{"compound": "amorphous SiO2 with 4.1 OH/nm²", "system": "reaction O-H* + Ru(dmpd)2 → O-Ru(dmpd)* + Hdmpd (Ru(dmpd)2 = bis(2,4-dimethylpentadienyl)ruthenium), 1.45 nm² cell, gas at 10 Pa", "method": "transition-state theory on rev-vdW-DF2//r²SCAN+rVV10", "remark": "this method missed its lab check on sticking probabilities; a higher saddle may lie on the way; a lower path may exist; one patch of a glass that a learned potential made; the saddle may be that of another motion; the slab has a lower form", "Arrhenius activation energy of the surface reaction starting from the adsorbed state at 250 °C [eV]": 1.31, "log10[k(250 °C)/s⁻¹] for the adsorbed precursor state reacting": -0.1, "log10(k_−1/s⁻¹) for the reverse step at 250 °C": 5.2, "log10 γ (γ = reaction probability per collision) at 250 °C": -8.4}